First-principles data

HF-mediated hydrolytic cleavage of the Si–F bond of Si(OH)3-F in water, plus 3 explicit H2O, etchant conc. 1 M, proceeding associatively on a path other than the lowest found / ωB97M-V/C-PCM//B3LYP-D4 (remark: this method missed its lab check) / overall free-energy barrier ΔG‡ (25 °C, largest climb from the reactants or any earlier minimum) 90.1 kJ/mol